formula, space group, functional, result
NiAs-type PtSn, No. 194, WC, density of electronic states g(E) within roughly 0.4 eV on either side of the Fermi level 0.381 states/eV per atom
CdZnSiGeAs4, No. 82, DFT-PBEsol, conduction-band effective mass 0.04 m_e